First-principles data

Within r2SCAN+rVV10, rhombohedral Bi2Te3 (bismuth(III) telluride) in R3m is found to have a mean on site force constant (Bi) of 73 N/m and a mean on site force constant (Te) of 67 N/m.